{"compound": "SrZrGeO5", "space_group": "C2/c", "system": "neutral Sr vacancy, 32-atom cell, from the pure elements", "method": "r2SCAN meta-GGA", "defect formation energy [eV]": 10.5}